{"compound": "tetragonal SrTiO₃", "space_group": "I4/mcm, No. 140", "system": "Ti-site Mo (Mo_{Ti}), charge 0, spin 1, about C4h symmetry", "method": "DD-PBE0 on HSE06 geometries", "remark": "some of the distortion may be the host's own", "net spin on all the Mo atoms [electrons]": 1.23, "net spin on all the O atoms [electrons]": 0.29, "net spin on all the Sr atoms [electrons]": 0.02, "net spin on all the Ti atoms [electrons]": 0.46}